{"compound": "Ga₃O₄", "space_group": "P2/m, No. 10", "method": "r²SCAN", "formation energy from the elements [eV per atom]": -1.92}
{"compound": "HgTe₆", "space_group": "C2, No. 5", "method": "r2SCAN+rVV10", "formation energy from the elements [eV per atom]": -0.04}
{"compound": "Ca₂TeBr₂", "space_group": "R3m, No. 160", "method": "HSE06+D3", "formation energy from the elements [eV per atom]": -2.11}
{"compound": "P2S3", "space_group": "P21/c", "method": "r2SCAN+rVV10", "formation energy from the elements [eV per atom]": -0.18, "measured": "P2S3 (phase not stated): formation enthalpy -19.2 kcal/mol (298 K)"}
{"compound": "Sn₃InSc₅Se₁₂", "space_group": "P3m1, No. 156", "method": "r2SCAN+rVV10", "formation energy from the elements [eV per atom]": -1.30}
{"compound": "VMgS₂", "space_group": "R-3m, No. 166", "method": "r2SCAN+rVV10", "formation energy from the elements [eV per atom]": -1.45}
{"compound": "Pb₃AsF₃", "space_group": "P3m1, No. 156", "method": "rev-vdW-DF2", "formation energy from the elements [eV per atom]": -1.51}
{"compound": "GaO", "space_group": "Pnnm, No. 58", "method": "r²SCAN", "formation energy from the elements [eV per atom]": -1.73}